Simulation summary

With Meep, on r2SCAN, we obtain for Ba2YO4 (space group I4/mmm) a WGP extinction ratio at λ = 248 nm of 0.6 dB and a TM transmittance of the wire grid at 248 nm of 98 %.

With Meep, on r2SCAN with the gap of HSE06, we obtain for tetragonal Ba<sub>2</sub>Bi<sub>6</sub>O<sub>8</sub>Se<sub>3</sub> (space group P-4m2) (gap: HSE06, wavelength: 248, period: 100, width: 30, height: 150) a WGP extinction ratio at λ = 248 nm of 31.4 dB and a TM transmittance of the wire grid at 248 nm of 44 %.